Simulation summary

compound; space group; system; functional; result
InSc₂YN₄; Cmmm, #65; +1% biaxial strain parallel to (001), zero out-of-plane strain; sX-LDA; "calculated direct band gap 1.617 eV; energy difference ΔE with respect to the unstrained lattice 3.520 meV per atom; average of the two in-plane principal stresses (tension taken as positive) 5.005 GPa"
BiMgRbBr₆; P312, #149; in the unit cell of CsMgBiBr₆; PET-OMat-S (machine-learned potential); lowest optical phonon frequency at Γ (imaginary shown as negative) 31.94 cm⁻¹